At the PET-OMat-S (machine-learned potential) level, Cd substituting for Ag in Ag (Fm-3m) (1 in 27) shows a ΔE_sub of -0.28 eV.

At the PBEsol level, Si incorporated on the As sublattice in In2AlP2As (P3m1) (1 out of 4) shows a ΔE_sub of 1.31 eV.

According to PBE, Ta substituting for Nb (site 3 of 5) in Nb5C2N3 (Cm) (1 in 15) has a ΔE_sub of -0.05 eV.

According to PBE+D3(BJ), Sb incorporated on the Se sublattice in beta-indium monoselenide (P63/mmc) (1 out of 16) has a ΔE_sub of 1.92 eV.

At the PBEsol+D3 level, Sn substituting for Si in 3C-SiC (F-43m) (1 in 27) (remark: doubtful: it includes the strain energy of another functional's geometry) shows a ΔE_sub of 3.07 eV.

According to rSCAN, Te substituting for As in Al2PAs (P3m1) (1 in 9) (remark: doubtful: it includes the strain energy of another functional's geometry) has a ΔE_sub of 1.65 eV.

According to optB88-vdW, Bi incorporated on the Ti sublattice in STO (P4/mmm) (1-in-8 doping, with -0.75% equibiaxial strain parallel to (001)) (remark: doubtful: it includes the strain energy of another functional's geometry) has a ΔE_sub of 9.93 eV.

According to TPSS, Mg substituting for Al (site 1 of 2) in Hg3Al2S6 (R3) (1 in 6) (remark: doubtful: it includes the strain energy of another functional's geometry) has a ΔE_sub of 0.64 eV.

At the PBE level, Sb substituting for Se in marcasite-type FeSe2 (Pnnm) (1 in 16) (remark: doubtful: it includes the strain energy of another functional's geometry) shows a ΔE_sub of 0.81 eV.

According to r2SCAN, Mg incorporated on the Ga sublattice (site 2 of 2) in InGa2N3 (P63mc) (1 out of 12) has a ΔE_sub of 0.72 eV.

At the MACE-MPA-0 (machine-learned potential) level, Nb incorporated on the Mo sublattice in WMoN2 (Pmm2) (1 out of 8) shows a ΔE_sub of -1.15 eV.

At the PET-OMat-S (machine-learned potential) level, Ge incorporated on the Al sublattice in Heusler VMn2Al (Fm-3m) (1 out of 8) shows a ΔE_sub of 0.09 eV.

According to SevenNet-0 (machine-learned potential), W incorporated on the vanadium sublattice (next to 4 C and 2 N) in V2CN (P4/mmm) (1 out of 16) has a ΔE_sub of 1.10 eV.

At the PET-OMat-S (machine-learned potential) level, Cu incorporated on the Ni sublattice in Co3NiSi8 (Pm-3m) (1 out of 4) shows a ΔE_sub of 1.29 eV.

According to r2SCAN, Ti incorporated on the Ta sublattice in TaWMo (I4mm) (1 out of 9) has a ΔE_sub of 0.06 eV.

At the PET-MAD-S 1.6 (machine-learned potential) level, As incorporated on the Se sublattice (site 3 of 3) in Hf2Se3Te (P3m1) (1 out of 12) (remark: doubtful: it includes the strain energy of another functional's geometry) shows a ΔE_sub of 2.00 eV.

According to LDA, Zn incorporated on the Al sublattice (3-fold site) in Al2NP (P3m1) (1 out of 18) (remark: doubtful: it includes the strain energy of another functional's geometry) has a ΔE_sub of 1.01 eV.

According to PET-OMat-S (machine-learned potential), Si incorporated on the P sublattice (site 2 of 2) in Lu4P2S3 (P-6m2) (1 out of 6) has a ΔE_sub of 1.59 eV.

At the PBEsol level, Y incorporated on the Ba sublattice in orthorhombic barium hydride (1 out of 8) shows a ΔE_sub of 0.38 eV.

According to MACE-MPA-0 (machine-learned potential), Ga incorporated on the Si sublattice (site 2 of 2) in GeSi5N8 (I-4) (1 out of 10) has a ΔE_sub of 2.21 eV.

At the PBE+D3(BJ) level, As incorporated on the S sublattice (next to 1 Mo and 2 Ta) in TaMoS4 (Pmmn) (1 out of 16) shows a ΔE_sub of 2.36 eV.

According to PBE+D3, C incorporated on the N sublattice (site 2 of 6) in Ga5AlN6 (P3m1) (1 out of 24) (remark: doubtful: it includes the strain energy of another functional's geometry) has a ΔE_sub of 3.67 eV.

At the PBEsol level, Se incorporated on the Br sublattice (13-fold site) in phosgenite-type Pb2CO3Br2 (1 out of 8) shows a ΔE_sub of 2.40 eV.

At the LDA level, F incorporated on the O sublattice (3-fold site) in InCu7O4 (C2/m) (1 out of 8) (remark: doubtful: it includes the strain energy of another functional's geometry) shows a ΔE_sub of 0.34 eV.

At the PBEsol level, Cl incorporated on the Se sublattice (next to 2 Sn and 1 Ti) in TiSn3S6Se2 (Cm) (1 out of 4) shows a ΔE_sub of -1.26 eV.

According to PBEsol+D3(BJ), a substitutional Si impurity in carbon (Fd-3m) (1 out of 54) (remark: doubtful: it includes the strain energy of another functional's geometry) has a ΔE_sub of 4.35 eV.

According to PBEsol, Mg incorporated on the Al sublattice (next to 1 As and 3 P) in Ga3Al3P2As4 (P3m1) (1 out of 9) (remark: doubtful) has a ΔE_sub of 0.62 eV.

According to LDA, Zr incorporated on the Y sublattice (site 1 of 3) in YScN2 (P3m1) (1 out of 9) has a ΔE_sub of -0.87 eV.

At the PBE+D3(BJ) level, Ba incorporated on the K sublattice (6-fold site) in K3GaO3 (C2/m) (1 out of 12) shows a ΔE_sub of 0.18 eV.

At the AM05 level, Ga substituting for Sn in SnSiC2 (I-42d) (1 in 8) (remark: doubtful: it includes the strain energy of another functional's geometry) shows a ΔE_sub of 0.42 eV.

At the optB86b-vdW level, Sc incorporated on the Ti sublattice (site 1 of 2) in Ti4Co4SbAs3 (P-43m) (1 out of 8) (remark: doubtful: it includes the strain energy of another functional's geometry) shows a ΔE_sub of 0.36 eV.

At the optB86b-vdW level, Bi incorporated on the Sn sublattice (4-fold site) in Sn5C3 (P-43m) (1 out of 20) (remark: doubtful: it includes the strain energy of another functional's geometry) shows a ΔE_sub of 0.20 eV.